LiNiAlSi (space group F-43m, no. 216) was studied in phonons alone in r2SCAN, at 300 K, where its electronic mean free path ℓ at T = 300 K calculated with r²SCAN equals 16.4 nm.